Simulation summary

formula, system, theory, remark, log10 of the uptake rate on O-covered Mo over that on Si3N4 at 250 °C, log10 of the uptake rate on O-covered Mo over that on Si3N4 at 400 °C, log10 of the uptake rate on O-covered Mo over that on Si3N4 at 550 °C
"Mo(110), with half a layer of O in threefold hollows (2×1) versus amorphous Si3N4 with 4.3 NH2 and 4.3 NH per nm²", "initial uptake of MoF6 with no inhibitor, precursor pressure of 10 Pa", transition-state theory on r2SCAN+rVV10 (no better than guessing on published processes), "this method missed its lab check on sticking probabilities; first steps on ideal surfaces, not a film's selectivity; one patch of a glass that a learned potential made; the slab has a lower form; this approach missed its lab check on selectivity; uptake on O-covered Mo may be too high", 0.2, 1.0, 1.3